First-principles data

| crystal | case | theory | length of the new Ge-Ge bond in the product (shorter of two) [Å] | length of the new Ge-Ge bond in the product (longer of two) [Å] |
|---|---|---|---|---|
| Si(001)-(2×1):H surface, apart from the reacting sites | reaction Ge2H6(g) → GeH3* + GeH3* (dissociative adsorption) at the two atoms of one dimer (bare Ge and bare Ge), 2.36 nm² cell | r2SCAN+rVV10 | 2.42 | 2.42 |